Computed values

η-Ti₃N₂, at 20 GPa by DFT (PBEsol) → atomic volume 10.1 Å3/atom
tetragonal HgBa₄ (space group I4/m, No. 87) by r2SCAN+SOC → atomic volume 52.2 Å3/atom
orthorhombic Ni₆VTa (space group Cmmm, No. 65), ε_[100] = +1%, uniaxial by r2SCAN meta-GGA → atomic volume 11.5 Å3/atom
rhombohedral Al₂GaBP₄ (space group R3m, No. 160) by HSE12 → atomic volume 18.2 Å3/atom
trigonal In₃Rh₂ (space group P-3m1, No. 164), ε_[0001] = -1.6%, uniaxial by r2SCAN meta-GGA → atomic volume 19.0 Å3/atom
SiSn (space group P63mc), -1.5% biaxial strain in the (0001) plane by MACE-MPA-0 (machine-learned potential) → atomic volume 26.8 Å3/atom
ScHfSn (space group P4/nmm) by r2SCAN+rVV10 → atomic volume 23.1 Å3/atom
orthorhombic BiNbTa₄ (space group Amm2, No. 38) by r2SCAN meta-GGA → atomic volume 18.9 Å3/atom